Computed values

crystal	system	functional	remark	¹⁷O NMR quadrupolar coupling parameter C_Q [MHz]
a-InGaZnO4 obtained at a quenching rate of 270 K ps⁻¹	O atom (bonded to 2 In and 1 Zn; 2.67 Å from the defect) at interstitial H (charge -1; as H on metal; nearest metals Zn at 1.7 Å, In at 1.8 Å, Ga at 3.0 Å, Zn at 3.0 Å and Ga at 3.5 Å)	LAK on r2SCAN geometries	such values missed their lab check; a learned potential made the glass; usually not the lowest form at this charge	4.75